First-principles data

- Ag3Zn in Pm-3m: LDA (remark: without LO-TO splitting) maximum zone-center phonon frequency (no LO-TO splitting) 189 cm⁻¹